Calculated properties

DFT-r2SCAN run on L12 Zn3Nb finished: density of states N(E) averaged over approximately EF ± 0.2 eV = 0.328 states/eV per atom, Fermi-surface average of vF = 5.750 10⁵ m/s
DFT (LDA) run on NiYSb [F-43m] finished: E_f = -0.99 eV atom⁻¹
PBE+U run on Gd3Si2S8Br [C2/c] finished: magnetization M = 1.50 Bohr magnetons per atom
DFT-r2SCAN run on hcp Fe (remark: doubtful; without LO-TO splitting) finished: highest Γ-point phonon frequency = 336 cm⁻¹
DFT-PBEsol run on AlGa5N6 [P3m1], under biaxial strain of -1.2% in the (0001) plane finished: a-axis length = 3.132 Å, cell parameter along the c axis = 15.55 Å, ρ_calc = 5.777 g/cm^3, mean distance to the closest neighbouring atom = 1.918 Å, d_min(N–first shell) = 1.892 Å, longest N–neighbour distance in the first coordination sphere = 1.954 Å
MACE-MPA-0 (machine-learned potential) run on ReNbB [Fmmm] finished: average volume per atom = 12.4 Å³/atom
DFT-PBEsol run on δ2-MoN, strained +4.5% in shear between [1-100] and [11-20] finished: mean distance to the closest neighbouring atom = 2.151 Å, d_min(N–first shell) = 2.151 Å, longest N–neighbour distance in the first coordination sphere = 2.163 Å
DFT-PBEsol run on Ti2WTaN4 [P3m1], uniaxially strained by +2.4% along [0001] finished: average strain perpendicular to the loading direction = -0.556 %